Simulation summary

## wet-etch step in which H₃PO₄ and H₃O⁺ in water jointly break the Si-O bond of the SiO₂ cluster model Si(OH)₂F-OSi(OH)₃, explicit solvation by 3 extra waters, 1 molar etchant in preassociated form, associative channel
PBE0-D3(BJ)/SMD//B3LYP-D4 results
remark: this method missed its lab check
Gibbs energy barrier at 25 °C (largest rise from the reactants or any minimum reached first): 57.9 kJ/mol
log10 of the Eyring rate per bond in s⁻¹ (25 °C, 1 mol/L of preassociated etchant): 2.7

## hydroxylated wurtzite ZnO(0001) slab carrying 5.6 bridging OH groups per square nanometer, band of the Mo-O stretch of O bonded to Mo (one mode per cell) at the reacting site after the step O-H* + MoO2Cl2 → O-MoO2Cl* + HCl, cell covering 1.1 square nanometres
DFT (PBEsol) results
remark: not checked against measurements; the slab has an unscreened polarization field; the product may have lower forms
infrared intensity (per cell, field normal to the surface): 100 km/mol

## the W-terminated WC-type WC(0001) / fcc Ir(111) junction, listed from the bottom up, matched at 12:13 surface cells, strained by up to 1.5%, each crystal's close-packed rows turned from the last one's by 16°
PBEsol + spin-orbit coupling + Landauer transport results
remark: the same calculation in r2SCAN missed its lab check on sharp joins of pure metals; an idealized interface
specific resistance: 5.28 fΩ m²
mean electron reflection probability (incident from the lower WC): 46.2 %
mean electron reflection probability (incident from the upper Ir): 92.5 %
Landauer conductance per area: 0.1313 ×10¹⁵ S/m²

## amorphous HfO₂ with 6.7 OH/nm², reaction O-[C6H11]* + HfCl4 → O-HfCl3* + [C6H11]Cl at a full inhibitor layer of 3-hexyne (bound by hexyne + H* → C6H11*; 2.5 per nm²), less one molecule per cell,, 1.19 nm² surface unit cell, gas-phase pressure of 10 Pa
transition-state theory on rev-vdW-DF2//r²SCAN+rVV10 results
remark: not checked against measurements; one patch of a glass that a learned potential made; with estimated vibrations
log10 of the net rate per site in s⁻¹, ignoring competing reactions (150 °C): -7.1
log10 of the net rate per site in s⁻¹, ignoring competing reactions (250 °C): -3.4
log10 of the net rate per site in s⁻¹, ignoring competing reactions (350 °C): -2.6